According to r2SCAN+D3(BJ), monoclinic SiF4 (C2/c) (on the lattice of GeF4) has an average electron effective mass of 0.63 m₀.

According to SCAN, tetragonal CaAs2O4 (I4/mmm) has an average electron effective mass of 0.27 m₀.

According to HLE16, MgZrSi2O7 (C2) (remark: doubtful) has an average electron effective mass of 6.89 m₀.

At the r2SCAN+D4 level, tetragonal K3Na2AuO2Te (P-4m2) (-2% biaxial strain in the (001) plane) shows an average electron effective mass of 1.03 m₀.

At the LDA level, trigonal PbGe2Se2Te (P3m1) shows an average electron effective mass of 0.17 m₀.

According to HSE06, Cs2InBiI6 (R3) (+0.75% shear strain between [1-100] and [0001]) (remark: doubtful: the result may have an error that comes from the set-up or the analysis) has an average electron effective mass of 0.14 m₀.

At the PBEsol level, triclinic TlC4O2F2 (P-1) shows an average electron effective mass of 1.41 m₀.

According to HSE06+D3(BJ), C22H12N2O2S (P-1) (at 2 GPa) (remark: doubtful) has an average electron effective mass of 3.87 m₀.

According to GLLB-SC, orthorhombic CsRb2CdF5 (Immm) has an average electron effective mass of 0.68 m₀.

At the r²SCAN level, monoclinic MgZn3Se4 (Cm) shows an average electron effective mass of 0.15 m₀.

At the HSE06+D3(BJ) level, monoclinic P4SO6 (P2_1/c) (at 1 GPa) shows an average electron effective mass of 1.22 m₀.

According to SCAN, orthorhombic CaN6 (Fddd) (-1.2% biaxial strain in the (100) plane) has an average electron effective mass of 0.83 m₀.